First-principles data

crystal, space group, system, functional, remark, result
Ti12Al6CN5, "P-31m, No. 162", -, r2SCAN, -, density of states within about 0.4 eV of the Fermi energy 0.427 states/eV per atom; mixing enthalpy with respect to P63/mmc Ti2AlN and P63/mmc Ti2AlC -5.156 meV per atom
Sc3AlO, "Pm-3m, No. 221", "substitutional Ga impurity at the Al site, 1/8 substitution", PBEsol, -, density of states within about 0.4 eV of the Fermi energy 0.638 states/eV per atom
Zr4S2Se5Te, "P3m1, No. 156", "substitutional O impurity at the S site (site 1 of 2), 1/6 substitution", PBEsol, doubtful, density of states within about 0.4 eV of the Fermi energy 0.195 states/eV per atom
Hf2Nb2In, "I4/mmm, No. 139", "substitutional Mg impurity at the In site, 1/5 substitution", r2SCAN+rVV10+SOC, -, density of states within about 0.4 eV of the Fermi energy 0.854 states/eV per atom
PbRu2ZrO6, R3, "Ag substituting for Pb, 1 in 4", PBEsol, -, density of states within about 0.4 eV of the Fermi energy 0.612 states/eV per atom; near-E_F spin polarization -26.98 %; net spin magnetisation per cell 8.068 Bohr magnetons; highest spin moment of any atom 0.652 Bohr magnetons
In3Se4, "Fd-3m, No. 227", -, rSCAN, -, density of states within about 0.4 eV of the Fermi energy 0.321 states/eV per atom
RhAg8, I4/mmm, -, r2SCAN, -, density of states within about 0.4 eV of the Fermi energy 0.432 states/eV per atom
Fe2Co2PtNi, "P3m1, No. 156", "neutral antisite Pt on the Ni sublattice, periodic cell with 36 atoms", r2SCAN+rVV10, -, density of states within about 0.4 eV of the Fermi energy 0.566 states/eV per atom; near-E_F spin polarization -55.96 %; net spin magnetisation per cell 63.07 Bohr magnetons; highest spin moment of any atom 3.103 Bohr magnetons
Zr3TiMo4Ge4, Pm, -, LDA, -, density of states within about 0.4 eV of the Fermi energy 0.522 states/eV per atom
Mn2CoSn, "F-43m, No. 216", "substitutional Ti impurity at the Mn site (next to 4 Mn and 4 Sn), 1/16 substitution", HSE06, "doubtful: the run may have ended in a false, metastable or unconverged electronic or spin state", density of states within about 0.4 eV of the Fermi energy 0.405 states/eV per atom; near-E_F spin polarization -27.46 %; net spin magnetisation per cell 69.64 Bohr magnetons; highest spin moment of any atom 4.025 Bohr magnetons
Bi6SbAs3Se4, "P1, No. 1", -, r2SCAN, doubtful: this method may have relaxed the cell to another structure than the given one, density of states within about 0.4 eV of the Fermi energy 0.209 states/eV per atom; mixing enthalpy with respect to C2/m Bi3Sb2Se2 and C2/m Bi3As2Se2 2.506 meV per atom
Sc9Al3N2, "P-3m1, No. 164", "substitutional Fe impurity at the Al site (site 2 of 2), 1/6 substitution", HSE06, -, density of states within about 0.4 eV of the Fermi energy 0.485 states/eV per atom; near-E_F spin polarization 27.20 %; net spin magnetisation per cell 0.659 Bohr magnetons; highest spin moment of any atom 3.355 Bohr magnetons
B20 PtAl, P213, "Si substituting for Al, 1 in 16", HSE06, -, density of states within about 0.4 eV of the Fermi energy 0.080 states/eV per atom
Y4Au3Zn, "Pmm2, No. 25", "neutral Zn interstitial, periodic cell with 32 atoms", r2SCAN, -, density of states within about 0.4 eV of the Fermi energy 0.721 states/eV per atom
Zr2NiGe2, C2/m, -, vdW-DF-C09, -, density of states within about 0.4 eV of the Fermi energy 0.528 states/eV per atom
NbPd12Sn3, "P4/mmm, No. 123", "substitutional As impurity at the Sn site (site 2 of 2), 1/6 substitution", HSE06, -, density of states within about 0.4 eV of the Fermi energy 0.290 states/eV per atom
Sc3O, "P6322, No. 182", "neutral N at an interstitial site, periodic cell with 24 atoms", LDA, -, density of states within about 0.4 eV of the Fermi energy 1.155 states/eV per atom
CaPd6In6, "C2/m, No. 12", "neutral antisite In on the Pd sublattice (site 1 of 2), periodic cell with 26 atoms", rev-vdW-DF2, -, density of states within about 0.4 eV of the Fermi energy 0.444 states/eV per atom
TaW5Mo2, "I4/mmm, No. 139", "neutral antisite Mo on the W sublattice (next to 8 W), periodic cell with 32 atoms", PBEsol, -, density of states within about 0.4 eV of the Fermi energy 0.453 states/eV per atom
HfPdNiAl, "P63mc, No. 186", -, PBEsol, -, density of states within about 0.4 eV of the Fermi energy 0.546 states/eV per atom
TiRh5, Cmmm, "Mn substituting for Ti, 1 in 6", r2SCAN, -, density of states within about 0.4 eV of the Fermi energy 1.011 states/eV per atom; near-E_F spin polarization 4.39 %; net spin magnetisation per cell 2.667 Bohr magnetons; highest spin moment of any atom 3.858 Bohr magnetons
PdNb2Te6, -, "substitutional Ir impurity at the Nb site in a sheet, 1/6 substitution", BEEF-vdW, -, density of states within about 0.4 eV of the Fermi energy 0.340 states/eV per atom
Hf4InC2As, "P-6m2, No. 187", "neutral In interstitial, periodic cell with 32 atoms", HSE06, -, density of states within about 0.4 eV of the Fermi energy 0.189 states/eV per atom
TiCoGe, "P31m, No. 157", "substitutional Mg impurity at the Co site, 1/9 substitution", SOGGA, -, density of states within about 0.4 eV of the Fermi energy 0.698 states/eV per atom; near-E_F spin polarization 0.21 %; net spin magnetisation per cell 3.469 Bohr magnetons; highest spin moment of any atom 0.547 Bohr magnetons